DFT results

A two-dimensional crystal of 1T-SnSe₂ [P3̄m1, No. 164] (4-layer) was studied in HSEsol, where its theoretical band gap equals 1.15 eV. Measurements on bulk SnSe2 (P-3m1) find a band gap of 1.02 eV.

A two-dimensional crystal of Bi2 Se1 Te2 [R3̄m, No. 166] (1 layer thick) was studied in HSE06@PBE, where its theoretical band gap equals 1.38 eV. Measurements on bulk Bi2 Se1 Te2 (R-3m) find a band gap of 0.3 eV.

Within DFT (PBEsol), a (110)-oriented zincblende BeS surface [F4̄3m, No. 216] (5.2-Å-thick slab) is found to have a theoretical band gap of 2.12 eV. In the lab, bulk BeS (F-43m) shows a band gap of 5.5 eV.

Within DFT (r2SCAN), a (001)-oriented Hf1 O4 V1 surface [P2₁, No. 4] (9.9-Å-thick slab) (remark: doubtful: the gap is so narrow that the bands may be crossed or inverted) is found to have a theoretical band gap of 0.12 eV.